* amorphous gallium zinc oxide with an atomic Ga:Zn ratio of 1:2, O atom (neighbours Ga at 1.83 Å (which has 4 O), Ga at 1.83 Å (4 O), Zn at 2.00 Å (5 O)), quenched sample no. 4, free of defects: r2SCAN ΔSCF (remark: not checked against measurements; a learned potential made the glass) core-level O 1s binding-energy shift (relative to its element's mean in the defect-free film) 0.14 eV
* hydroxylated (0001) surface of hexagonal La2O3 with 10.0 OH groups per nm², surface O atom (bonded to 2 La, and to Zr of the adsorbate; 0.1 Å below the adsorbate-free surface's top heavy atom) beside the adsorbed product of the step O-H* + O-Zr(C5H5)(NMe2)2* → (O)2Zr(C5H5)(NMe2)* + HNMe2 (earlier: ZrCp(NMe2)3 binds at O-H and loses NMe2 as HNMe2), coverage 0.83 × 10¹⁴ cm⁻²: PBEsol ΔSCF on r2SCAN+rVV10 geometries (remark: its lab check passed, but had no case like this; one of several forms of this termination; the surface is metastable, as it has a lower form; the substrate's O line converged slowly; the product may have lower forms; a little less sure, as it converged slowly) core-level O 1s binding-energy shift (relative to the substrate's own line) 0.29 eV
* SiO2-on-GaN heterostructure with (1-100) substrate orientation, O atom (bonded to 1 H at 0.97 Å, 1 Si at 1.71 Å and 1 Ga at 2.00 Å; 1.7 Å from the defect's centre; 0.9 Å into the amorphous SiO2 from the interface) at a Ga dangling bond (backed by three N) with added H (charge +2; 0.3 Å into the amorphous SiO2 from the interface) in a stack: r2SCAN ΔSCF on HSE06 geometries (remark: atoms' shifts narrowly missed their lab check; one small model of the interface; the passivant doesn't stay bonded at the defect; a bond of the stack has broken; the defect has rebonded away from its first site) core-level O 1s binding-energy shift (relative to the mean line inside the amorphous SiO2 without the defect) 3.07 eV
* amorphous In-Ga-Zn oxide (In:Ga:Zn = 2:1:3), O atom (neighbours Ga at 1.89 Å (which has 4 O), In at 2.16 Å (4 O), In at 2.19 Å (5 O), In at 2.44 Å (5 O); 2.53 Å from the defect) at an O vacancy holding one H (charge +1; as H on metal; the missing O was bonded to 3 In; nearest metals In at 2.1 Å, In at 2.2 Å, In at 2.6 Å, Ga at 2.7 Å and Ga at 3.2 Å): r2SCAN ΔSCF (remark: not checked against measurements; a learned potential made the glass; without the cell's charged background, about 0.2 eV higher per unit of positive charge) core-level O 1s binding-energy shift (relative to its element's mean in the defect-free film) 0.21 eV
* monoclinic HfO2 [P21/c], Sn on Hf's site next to Zr on Hf's site, charge 0, atom: O with 1 Sn at 2.05 Å, 1 Zr at 2.07 Å and 1 Hf at 2.13 Å, 2.0 Å from the defect: HSE06 ΔSCF on r2SCAN geometries (remark: such values missed their lab check) core-level O 1s binding-energy shift (relative to the same site in the perfect crystal) 0.04 eV, core-level O 1s binding-energy shift (relative to the mean over O's sites in the perfect crystal) -0.22 eV
* all-amorphous Al2O3-on-SiO2 stack, added O atom (bonded to 2 Si at 1.66 to 1.98 Å and 1 Al at 1.91 Å; 0.4 Å into the amorphous SiO2 from the interface) at interstitial O (charge -2; 0.4 Å into the amorphous SiO2 from the interface) in a stack: HSE06 ΔSCF (remark: atoms' shifts narrowly missed their lab check; one small model of the interface; includes a wider rearrangement of the stack; atoms move off their sites; a lower structure may be missing; includes this model's interface dipole; not converged with the cell's size) core-level O 1s binding-energy shift (relative to the mean line inside the amorphous Al2O3 without the defect) -0.86 eV
* amorphous In2O3, O atom (neighbours In at 2.07 Å (which has 5 O), In at 2.12 Å (5 O), In at 2.17 Å (6 O), In at 2.29 Å (5 O); 2.72 Å from the defect) at interstitial H (charge -1; as H on metal; nearest metals In at 1.7 Å, In at 3.1 Å, In at 3.1 Å, In at 3.2 Å and In at 3.5 Å): r2SCAN ΔSCF (remark: not checked against measurements; a learned potential made the glass; usually not the lowest form at this charge; includes a lasting rearrangement of the glass; without the cell's charged background, about 0.2 eV higher per unit of positive charge) core-level O 1s binding-energy shift (relative to its element's mean in the defect-free film) -0.31 eV
* amorphous In-Ga-Zn oxide (In:Ga:Zn = 5:1:3), O atom (of a hydroxyl; neighbours Ga at 1.97 Å (which has 4 O), In at 2.16 Å (5 O), Zn at 2.35 Å (5 O); H at 0.994 Å; 0.99 Å from the defect) at interstitial H (charge +1; as a hydroxyl; nearest metals Ga at 2.3 Å, In at 2.5 Å, Ga at 2.8 Å, In at 2.9 Å and Zn at 3.0 Å): HSE06 ΔSCF on r2SCAN geometries (remark: a learned potential made the glass; includes a lasting rearrangement of the glass; without the cell's charged background, about 0.2 eV higher per unit of positive charge) core-level O 1s binding-energy shift (relative to its element's mean in the defect-free film) 1.78 eV
* clean (100)-oriented TiN surface, O atom (in C9H21O3Ti; bonded to C and Ti, and to Ti of the surface; one of 3 alike) of the adsorbed product of the step Ti(OiPr)4 → Ti(OiPr)3* + OiPr*, coverage 0.86 × 10¹⁴ cm⁻²: r2SCAN ΔSCF on r2SCAN+rVV10 geometries (remark: not checked against measurements; not fully relaxed in its magnetic state; the product may have lower forms; the hole is probably overscreened in this small cell) core-level O 1s binding-energy shift (relative to O bonded to C and Ti in gaseous Ti(OiPr)4, after adding the adsorbate-free surface's work function) -1.31 eV, final-state (screening) part of the O 1s shift (relative to O bonded to C and Ti in gaseous Ti(OiPr)4, after adding the adsorbate-free surface's work function) -1.89 eV
* HfO2-covered Si(001), O atom (bonded to 1 B at 1.33 Å and 1 Si at 1.66 Å with an angle of 145°; bonded to the added B; 0.3 Å into the Si from the interface) at a Si dangling bond (backed by two Si and one O) with B in place of the Si (charge 0; 1.1 Å into the Si from the interface) in a stack: PBEsol ΔSCF on HSE06 geometries (remark: atoms' shifts narrowly missed their lab check; one small model of the interface; includes this model's interface dipole) core-level O 1s binding-energy shift (relative to the mean line inside the amorphous HfO2 without the defect) 1.07 eV, initial-state part of the O 1s shift (relative to the mean line inside the amorphous HfO2 without the defect) 1.00 eV, final-state (screening) part of the O 1s shift (relative to the mean line inside the amorphous HfO2 without the defect) 0.07 eV
* baddeleyite (zirconium(IV) oxide), nearest-neighbor Hf_Zr–Ti_Zr pair, charge 0, atom: O with 2 Zr at 2.13 Å, 1 Hf at 2.20 Å and 1 Ti at 2.34 Å, 2.2 Å from the defect: r2SCAN ΔSCF (remark: such values missed their lab check) core-level O 1s binding-energy shift (relative to the same site in the perfect crystal) -0.22 eV, core-level O 1s binding-energy shift (relative to the mean over O's sites in the perfect crystal) 0.01 eV, initial-state part of the O 1s shift (relative to the same site in the perfect crystal) -0.15 eV, final-state (screening) part of the O 1s shift (relative to the same site in the perfect crystal) -0.07 eV
* amorphous mixed oxide of indium, gallium and zinc in the atomic proportions 2:3:1, O atom (neighbours Ga at 1.80 Å (which has 5 O), In at 2.03 Å (6 O), In at 2.11 Å (6 O); 3.92 Å from the defect) at an O vacancy (charge 0; the missing O was bonded to 1 In, 1 Ga and 2 Zn; nearest metals Ga at 1.3 Å, Zn at 1.8 Å, Zn at 1.9 Å, In at 2.4 Å and In at 3.3 Å): HSE06 ΔSCF on r2SCAN geometries (remark: not checked against measurements; a learned potential made the glass) core-level O 1s binding-energy shift (relative to its element's mean in the defect-free film) -1.08 eV
* monoclinic HfO2(001) film with Ti3AlC(001) top and bottom electrodes, O atom (bonded to 2 Hf at 1.97 to 2.04 Å and 1 La at 2.41 Å; bonded to the added La; 2.7 Å into the monoclinic HfO2(001) from the electrode's outer plane) at La on Ti's site (0.5 Å outside the electrode's outer plane) in a stack: PBEsol ΔSCF on r2SCAN geometries (remark: atoms' shifts narrowly missed their lab check; one small model of the interface; atoms move off their sites; the stack's own moments are left out) core-level O 1s binding-energy shift (relative to the same atom without the defect) -0.24 eV, initial-state part of the O 1s shift (relative to the same atom without the defect) -0.32 eV, final-state (screening) part of the O 1s shift (relative to the same atom without the defect) 0.08 eV
* SiO2-covered Si(001), O atom (bonded to 1 Si at 1.62 Å and 1 Sb at 1.98 Å with an angle of 135°; bonded to the added Sb; 1.7 Å into the amorphous SiO2 from the interface) at a Si dangling bond (backed by three O) with Sb in place of the Si (charge 0; 3.0 Å into the amorphous SiO2 from the interface) in a stack: HSE06 ΔSCF (remark: atoms' shifts narrowly missed their lab check; one small model of the interface) core-level O 1s binding-energy shift (relative to the same atom without the defect) -0.87 eV
* monoclinic gallium sesquioxide, Au_Ga center, charge -2, on the Ga site with 6 O at 1.94 to 2.07 Å, atom: O with 2 Ga at 1.79 Å, 2.0 Å from the defect: PBEsol ΔSCF on r2SCAN geometries (remark: such values missed their lab check) core-level O 1s binding-energy shift (relative to the same site in the perfect crystal) -1.73 eV, core-level O 1s binding-energy shift (relative to the mean over O's sites in the perfect crystal) -1.63 eV
* amorphous mixed oxide of indium, gallium and zinc in the atomic proportions 3:1:1, O atom (of a hydroxyl; neighbours Ga at 2.07 Å (which has 5 O), Ga at 2.23 Å (6 O), In at 2.26 Å (6 O); H at 0.984 Å; 0.98 Å from the defect) at interstitial H (charge -1; as a hydroxyl; nearest metals Ga at 2.5 Å, In at 2.7 Å, Ga at 2.7 Å, In at 2.9 Å and Ga at 3.1 Å): r2SCAN ΔSCF (remark: a learned potential made the glass; it may ionize in a larger cell; metals trap two of the electrons, and in HSE06 such forms are almost never as stable as charge +1; includes a lasting rearrangement of the glass; without the cell's charged background, about 0.2 eV higher per unit of positive charge) core-level O 1s binding-energy shift (relative to its element's mean in the defect-free film) 1.27 eV
* all-amorphous ZrO2-on-Al2O3 stack, O atom (bonded to 4 Zr at 2.06 to 2.38 Å; 3.3 Å from the defect's centre; 2.6 Å into the amorphous ZrO2 from the interface) at interstitial H (charge +1; 2.4 Å into the amorphous ZrO2 from the interface) in a stack: PBEsol ΔSCF on HSE06 geometries (remark: atoms' shifts narrowly missed their lab check; one small model of the interface) core-level O 1s binding-energy shift (relative to the same atom without the defect) 0.31 eV, initial-state part of the O 1s shift (relative to the same atom without the defect) 0.29 eV, final-state (screening) part of the O 1s shift (relative to the same atom without the defect) 0.02 eV
* amorphous gallium zinc oxide with an atomic Ga:Zn ratio of 5:1, O atom (neighbours Ga at 1.83 Å (which has 4 O), Ga at 1.88 Å (4 O), Ga at 1.90 Å (4 O); 3.55 Å from the defect) at an O vacancy with one H 3.9 Å away (charge +1; as H on metal; the missing O was bonded to 3 Ga; the metals nearest to the vacant site are Ga at 1.8 Å, Ga at 2.1 Å, Ga at 2.4 Å, Ga at 2.9 Å and Ga at 3.2 Å): LAK ΔSCF on r2SCAN geometries (remark: not checked against measurements; a learned potential made the glass; without the cell's charged background, about 0.2 eV higher per unit of positive charge) core-level O 1s binding-energy shift (relative to its element's mean in the defect-free film) 0.67 eV
* amorphous mixed oxide of indium, gallium and zinc in the atomic proportions 4:2:3, O atom (neighbours Ga at 1.79 Å (which has 4 O), Zn at 1.90 Å (4 O), Zn at 1.90 Å (4 O); 3.62 Å from the defect) at an O vacancy holding one H (charge -1; as H on metal; the missing O was bonded to 1 In, 1 Ga and 1 Zn; nearest metals Ga at 1.8 Å, Zn at 2.5 Å, In at 2.6 Å, Zn at 3.0 Å and In at 3.5 Å): HSE06 ΔSCF on r2SCAN geometries (remark: not checked against measurements; a learned potential made the glass; it may ionize in a larger cell; metals trap two of the electrons, and in HSE06 such forms are almost never as stable as charge +1; without the cell's charged background, about 0.2 eV higher per unit of positive charge) core-level O 1s binding-energy shift (relative to its element's mean in the defect-free film) -0.51 eV
* amorphous gallium zinc oxide with an atomic Ga:Zn ratio of 1:1, O atom (neighbours Ga at 1.84 Å (which has 3 O), Ga at 1.87 Å (4 O), Zn at 2.09 Å (4 O); 2.07 Å from the defect) at an O vacancy holding one H (charge +1; as H on metal; the missing O was bonded to 2 Ga and 1 Zn; nearest metals Ga at 1.5 Å, Ga at 2.1 Å, Zn at 2.3 Å, Ga at 3.3 Å and Ga at 3.4 Å): r2SCAN ΔSCF (remark: not checked against measurements; a learned potential made the glass; without the cell's charged background, about 0.2 eV higher per unit of positive charge) core-level O 1s binding-energy shift (relative to its element's mean in the defect-free film) 0.07 eV
* ZrO2/SiO2 on Si(001), O atom (bonded to 2 Si at 1.61 to 1.65 Å with an angle of 148°; 2.2 Å from the defect's centre; 1.1 Å into the amorphous SiO2 from the Si/SiO2 interface at the channel's upper face) at an O vacancy (charge 0; 0.1 Å into the amorphous SiO2 from the Si/SiO2 interface at the channel's upper face) in a stack: r2SCAN ΔSCF on HSE06 geometries (remark: atoms' shifts narrowly missed their lab check; one small model of the interface) core-level O 1s binding-energy shift (relative to the mean line inside the amorphous SiO2 on the channel's upper face without the defect) -0.59 eV
* monoclinic HfO2(010) between Mo(110) electrodes with 5.6 more O per nm², O atom (bonded to 1 Al at 2.06 Å and 3 Hf at 2.08 to 2.23 Å; bonded to the added Al; 4.4 Å into the monoclinic HfO2(010) from the electrode's outer plane) at Al on Hf's site (3.3 Å into the monoclinic HfO2(010) from the electrode's outer plane) in a stack: PBEsol ΔSCF on r2SCAN geometries (remark: atoms' shifts narrowly missed their lab check; one small model of the interface; atoms move off their sites; the shift's zero is unsure by a few tenths of an eV) core-level O 1s binding-energy shift (relative to the mean line 3 to 5.5 Å from the metal in the monoclinic HfO2(010) without the defect) 0.12 eV, initial-state part of the O 1s shift (relative to the mean line 3 to 5.5 Å from the metal in the monoclinic HfO2(010) without the defect) -0.09 eV, final-state (screening) part of the O 1s shift (relative to the mean line 3 to 5.5 Å from the metal in the monoclinic HfO2(010) without the defect) 0.21 eV
* zinc-blende InP [F-43m], N on P's site next to O on P's site, charge +1, atom: O with 3 In at 2.22 to 2.23 Å, part of the defect: r2SCAN ΔSCF (remark: such values missed their lab check; one k-point can split like atoms by about 0.3 eV) core-level O 1s binding-energy shift (relative to O on P's site at charge +1) -0.42 eV, initial-state part of the O 1s shift (relative to O on P's site at charge +1) -0.57 eV, final-state (screening) part of the O 1s shift (relative to O on P's site at charge +1) 0.15 eV
* a-InGaZnO4 at a low density of 4.75 g/cm³, O atom (of those within 4 Å) whose 1s level changes most at an O vacancy holding two H (charge 0): LAK ΔSCF on r2SCAN geometries (remark: not checked against measurements; a learned potential made the glass; some sites include a lasting rearrangement of the glass) core-level O 1s binding-energy shift (relative to its element's mean in the defect-free film, mean over 10 sites) -0.11 eV, core-level O 1s binding-energy shift (relative to its element's mean in the defect-free film, lowest of 10 sites) -0.86 eV, core-level O 1s binding-energy shift (relative to its element's mean in the defect-free film, highest of 10 sites) 0.60 eV, scatter (1σ) of the core-level O 1s binding-energy shift (over 10 sites) 0.42 eV
* all-amorphous Al2O3-on-InGa3Zn2O8 stack, O atom (bonded to 1 O at 1.48 Å and 2 In at 2.07 to 2.44 Å; 2.8 Å from the defect's centre; 5.8 Å into the amorphous InGa3Zn2O8 from the other interface) at interstitial O (charge 0; 6.4 Å into the amorphous InGa3Zn2O8 from the interface) in a stack: r2SCAN ΔSCF on HSE06 geometries (remark: atoms' shifts narrowly missed their lab check; one small model of the interface; includes a wider rearrangement of the stack; atoms move off their sites; a final state kept from drawing electrons into an empty level) core-level O 1s binding-energy shift (relative to the mean line inside the amorphous InGa3Zn2O8 without the defect) 1.48 eV
* ordered Hf0.5Zr0.5O2 [Pc], nearest-neighbor Mg_Hf–Sc_Hf pair, polar orthorhombic phase, Hf and Zr in alternate (001) planes, charge -1, atom: O with 1 O at 1.50 Å, 1 Sc at 2.17 Å, 1 Mg at 2.29 Å and 2 Zr at 2.31 to 2.85 Å, 2.2 Å from the defect: PBEsol ΔSCF on r2SCAN geometries (remark: such values missed their lab check) core-level O 1s binding-energy shift (relative to the same site in the perfect crystal) 2.01 eV, core-level O 1s binding-energy shift (relative to the mean over O's sites in the perfect crystal) 1.78 eV
* all-amorphous HfO2-on-In3GaZn2O8 stack, added O atom (bonded to 1 O at 1.47 Å, 2 Zn at 2.06 to 2.13 Å and 1 Hf at 2.17 Å; 0.4 Å into the amorphous In3GaZn2O8 from the interface) at interstitial O (charge 0; 0.4 Å into the amorphous In3GaZn2O8 from the interface) in a stack: PBEsol ΔSCF on HSE06 geometries (remark: atoms' shifts narrowly missed their lab check; one small model of the interface) core-level O 1s binding-energy shift (relative to the mean line inside the amorphous In3GaZn2O8 without the defect) 1.73 eV, initial-state part of the O 1s shift (relative to the mean line inside the amorphous In3GaZn2O8 without the defect) 1.60 eV, final-state (screening) part of the O 1s shift (relative to the mean line inside the amorphous In3GaZn2O8 without the defect) 0.13 eV
* orthorhombic Hf0.5Zr0.5O2(100) film on an amorphous SiO2 substrate, O atom (bonded to 1 Si at 1.64 Å, 1 Hf at 2.16 Å and 1 Zr at 2.20 Å; 3.1 Å from the defect's centre; 0.1 Å into the orthorhombic Hf0.5Zr0.5O2 from the interface) at an O vacancy with added 2 H (charge +2; at the interface) in a stack: r2SCAN ΔSCF on HSE06 geometries (remark: atoms' shifts narrowly missed their lab check; one small model of the interface; the alloy is an ordered stand-in) core-level O 1s binding-energy shift (relative to the same atom without the defect) 0.70 eV
* HfO2/SiO2 on Si0.75Ge0.25(001) strained to Si, O atom (bonded to 2 Si at 1.62 Å with an angle of 148°; 3.3 Å from the defect's centre; 2.5 Å into the amorphous SiO2 from the Si0.75Ge0.25/SiO2 interface at the channel's upper face) at a Si dangling bond (backed by one Ge, one O and one Si) with added NH2 (charge 0; 0.3 Å into the amorphous SiO2 from the Si0.75Ge0.25/SiO2 interface at the channel's upper face) in a stack: r2SCAN ΔSCF on HSE06 geometries (remark: atoms' shifts narrowly missed their lab check; one small model of the interface; the alloy is an ordered stand-in) core-level O 1s binding-energy shift (relative to the mean line inside the amorphous SiO2 on the channel's upper face without the defect) 0.09 eV
* adsorbate-free Ta(110), O atom (in OH; bonded to H, and to 3 Ta of the surface; one of 2 alike) of reacted H2O2 (split into 2 × OH (on Ta)), coverage 0.81 × 10¹⁴ cm⁻²: PBEsol ΔSCF on r2SCAN+rVV10 geometries (remark: not checked against measurements; other products may be lower) core-level O 1s binding-energy shift (relative to O bonded to H and O in gaseous H2O2, after adding the adsorbate-free surface's work function) -3.19 eV
* distorted cubic TaN(100) without adsorbates, O atom (bonded to 2 O) of intact adsorbed O3, coverage 0.65 × 10¹⁴ cm⁻²: r2SCAN ΔSCF on r2SCAN+rVV10 geometries (remark: not checked against measurements; the thin slab distorts; the surface is metastable, as it has a lower form; the slab is probably too thin, so it may be 0.4 eV off; at best metastable, as a reacted form is lower) core-level O 1s binding-energy shift (relative to O bonded to 2 O in gaseous O3, after adding the adsorbate-free surface's work function) -11.52 eV, initial-state part of the O 1s shift (relative to O bonded to 2 O in gaseous O3, after adding the adsorbate-free surface's work function) -6.15 eV, final-state (screening) part of the O 1s shift (relative to O bonded to 2 O in gaseous O3, after adding the adsorbate-free surface's work function) -5.37 eV
* MgO (magnesium monoxide), nearest-neighbor Na_Mg–Sc_Mg pair, charge 0, atom: O with 4 Mg at 2.03 to 2.14 Å, 1 Sc at 2.08 Å and 1 Na at 2.24 Å, 2.1 Å from the defect: r2SCAN ΔSCF (remark: such values missed their lab check) core-level O 1s binding-energy shift (relative to the perfect crystal) -0.04 eV, initial-state part of the O 1s shift (relative to the perfect crystal) 0.16 eV, final-state (screening) part of the O 1s shift (relative to the perfect crystal) -0.20 eV